DFT results

hybrid DFT (HSE06) predicts that AlBN2 (space group Cm) (+1% biaxial strain in the (100) plane) has a calculated smallest direct gap of 4.673 eV. GW (G₀W₀@r2SCAN) gives Rb₂CaCd₂Te₄ (space group C2/m) a calculated smallest direct gap of 2.650 eV. vdW-DF3-opt2 predicts that SbAsTeSe₂ (space group Cm) has a calculated smallest direct gap of 0.387 eV. BLYP+U gives HfTiN₂O (space group I4mm) (+0.8% biaxial strain in the (110) plane) a calculated smallest direct gap of 1.758 eV.